Calculated properties

According to r2SCAN+rVV10, Co(Ga) (4-fold site) in monoclinic Ga4VO8 in C2/m (substituted fraction x = 1/8) has a total spin magnetic moment of the cell of 4 μB and a largest atomic spin magnetic moment of 2.533 μB.

At the r2SCAN level, P(O) (next to 1 Ni and 2 W) in monoclinic NiWO4 (substituted fraction x = 1/16) (remark: not the ground state) shows a total spin magnetic moment of the cell of 7 μB and a largest atomic spin magnetic moment of 1.588 μB.

At the PBEsol level, Se(N) (4-fold site) in orthorhombic K2BC3N3 in Fdd2 (substituted fraction x = 1/12) shows a total spin magnetic moment of the cell of 1 μB and a largest atomic spin magnetic moment of 0.287 μB.

According to DD-r2SCANH, Fe(In) (site 5 of 6) in monoclinic ordered InP0.625As0.375 in Cm (substituted fraction x = 1/16) has a total spin magnetic moment of the cell of 5 μB and a largest atomic spin magnetic moment of 3.710 μB.

At the r2SCAN+rVV10 level, Au(Pb) in triclinic K2PbSeTe in P-1 (substituted fraction x = 1/6) shows a total spin magnetic moment of the cell of 1 μB and a largest atomic spin magnetic moment of 0.164 μB.

At the LDA level, B(Ge) (site 5 of 6) in monoclinic GeS2 in Pc (substituted fraction x = 1/12) shows a total spin magnetic moment of the cell of 1 μB and a largest atomic spin magnetic moment of 0.157 μB.

According to r2SCAN+D3(BJ)-ATM, Ru(Ta) (3-fold site) in trigonal Ba5Ta4O15 in P-3m1 (substituted fraction x = 1/4) has a total spin magnetic moment of the cell of 3 μB and a largest atomic spin magnetic moment of 1.524 μB.

At the vdW-DF level, V(H)⁰ (site 2 of 2) in orthorhombic Li3RhH4 in Cmcm (48-atom supercell) shows a total spin magnetic moment of the cell of 1 μB and a largest atomic spin magnetic moment of 0.451 μB.